Simulation summary

NbNaS2 (space group P-6m2); r2SCAN+rVV10; density-of-states mass of the electrons 1.97 mₑ; electron mass in the lightest direction 0.44 mₑ; electron mass in the heaviest direction 0.72 mₑ; electrons' distance to the next band at their edge 1.15 eV; density-of-states mass of the holes 0.69 mₑ; hole mass in the lightest direction 0.45 mₑ